Computed values

a-TiO2(101) (a = anatase), initially bare, with 2.6 O per nm² each replaced by 2 Br, reaction O(surface) + Br2(g) → 2 Br(surface) + 1/2 O2(g), A = 1.16 nm² per surface cell; RPBE//r2SCAN+rVV10 (remark: not checked against measurements); integral reaction energy at this coverage, averaged from zero coverage 1.12 eV
a free-standing (011) film of 8 cation layers cut from polar orthorhombic (Pca21) Hf0.5Zr0.5O2, polar axis c, Hf and Zr in alternate planes, at -1.5% biaxial strain, bare, faces named by its polarization as cut; r2SCAN+rVV10 (remark: not checked against measurements; the film left that phase as it relaxed, and what it became depends on the search); effective coordination number (ECoN) of cation layer 1 from the positive polar face 5.7; effective coordination number (ECoN) of cation layer 2 from the positive polar face 6.6; effective coordination number (ECoN) of cation layer 3 from the positive polar face 6.4; effective coordination number (ECoN) of cation layer 4 from the positive polar face 6.5; effective coordination number (ECoN) of cation layer 5 from the positive polar face 6.5; effective coordination number (ECoN) of cation layer 6 from the positive polar face 6.5